formula & symmetry & case & functional & remark & result \\
\hline
MgTi3C & Pm-3m & neutral C vacancy, 40-atom cell, from the pure elements & PET-OMat-S (machine-learned potential) & - & E_f 2.59 eV \\
Ca2SCl2 & R-3m & selenium atom occupying a sulfur lattice site, 1 out of 7 & r²SCAN+D4 & doubtful: it includes the strain energy of another functional's geometry & substitution energy 0.42 eV \\
Sb3AsS6 & P21/m & 2D sheet, layer number N = 1 & HSE06+D3(BJ) & - & computed lowest direct bandgap 1.607 eV \\
BaBi3(111) surface & Pm-3m & 8.8 Å slab & HISS & doubtful: it includes the strain energy of another functional's geometry & surface energy σ 0.29 J/m2 \\